Simulation summary

hydroxylated monoclinic ZrO2(-111), with 4.5 bridging OH per nm², surface Zr atom (bonded to 6 O, and to O of the adsorbate; 1.6 Å below the adsorbate-free surface's top heavy atom) beside reacted MeSO3H (split into CH3O3S (on Zr) and H (on O)), coverage 0.75 per nm² by r2SCAN ΔSCF on r2SCAN+rVV10 geometries (remark: its lab check passed, but had no case like this; its calibration, in a metal, may not carry over; other products may be lower; less sure for a transition metal in a compound) → core-level Zr 3d5/2 binding energy (from the vacuum level of the adsorbate-free surface, calibrated to one measured line) 185.87 eV